We ran r²SCAN on A15 Zr3Sn (Pm-3n) and found that its formation energy per atom is -0.40 eV atom⁻¹.

When the (100) surface of cubic Ti7NbN8 (Fm-3m, no. 225) is calculated with r²SCAN, the r2SCAN molecular adsorption energy of H2O is -0.62 eV.